compound, symmetry, system, theory, remark, result
Zr2Mn2GaGeC2, P-6m2, 1 + 1 superlattice, PBEsol+DMFT, -, largest lasting moment of a d shell in the paramagnet 0.968 μB; largest instantaneous moment of a d shell 2.116 μB; mass enhancement of the quasiparticles 2.134
CuBSeS, I212121, 1 + 1 superlattice, rSCAN, -, volume 15.4 Å³ per atom
PbZnSeTe, -, "2D sheet, two layers, turned 180°, Se over Zn", HSE06+D3, -, calculated band gap 1.49 eV
Ta4FeCo, I422, -, MACE-MPA-0 (machine-learned potential), -, shear modulus (Hill average) 70.15 GPa; Young's modulus (Hill average) 191.8 GPa; elastic constant C11 350.6 GPa; elastic constant C12 195.8 GPa; elastic constant C13 184.0 GPa; elastic constant C33 341.3 GPa
CaCuBi, F-43m, -, PET-OMAD-S (machine-learned potential), -, longitudinal speed of sound in a polycrystal 3.682 km/s; transverse speed of sound in a polycrystal 2.182 km/s; elastic Debye temperature 250.2 K
cubic Ti2C, -, -, GGA-PBEsol, -, density of states within about 0.4 eV of the Fermi level 0.528 states/eV per atom
Ba2PtCuBi2, P-6m2, -, r²SCAN, -, density of states within about 0.4 eV of the Fermi level 0.466 states/eV per atom
IrGa, Pnma, -, LDA, -, density of states within about 0.4 eV of the Fermi level 0.536 states/eV per atom
CeCoGeH, P4/nmm, -, r²SCAN, -, energy of formation -0.62 eV per atom
Ti4WRu3, P4/mmm, -, r²SCAN, -, volume 14.8 Å³ per atom
ZrTaV2Ge2, P4mm, -, HSE, doubtful: it includes the strain energy of another functional's geometry, energy of formation -0.67 eV per atom
ordered Mo0.5W0.5B2, R-3m, 2 + 2 superlattice, SevenNet-l3i5 (machine-learned potential), -, volume 9.3 Å³ per atom
Fe2Co4ZnSi, P4/mmm, 1 + 1 superlattice, PBEsol+DMFT, -, largest lasting moment of a d shell in the paramagnet 2.534 μB; largest instantaneous moment of a d shell 2.738 μB
VPdIr2Pt2, Cm, 2 + 2 superlattice, r²SCAN, -, density of states within about 0.4 eV of the Fermi level 1.038 states/eV per atom
FeNiGe2, P6/mmm, 1 + 1 superlattice, r²SCAN, doubtful, energy of formation -0.10 eV per atom
Pt6AgAu, P4/mmm, 3 + 3 superlattice, r²SCAN, -, density 19.45 g/cm³; mean distance to the nearest neighbour 2.808 Å; lattice constant a 3.981 Å; lattice constant c 23.85 Å; mean distance from Ag to its 12 nearest neighbours 2.809 Å; mean distance from Au to its 12 nearest neighbours 2.818 Å